Computed values

When an In atom (bonded to 4 O; 3.98 Å from the defect) at interstitial H (charge +1; as a hydroxyl; nearest metals Zn at 2.4 Å, Ga at 2.5 Å, Zn at 2.7 Å, Zn at 3.3 Å and Zn at 3.3 Å) in a-InGaZnO₄ at a low density of 4.75 g/cm³ is calculated with HSE06 on r2SCAN geometries (remark: such values missed their lab check, which had only other elements; a learned potential made the glass; includes a lasting rearrangement of the glass), the quadrupole coupling constant C_Q of ¹¹⁵In is -95 MHz.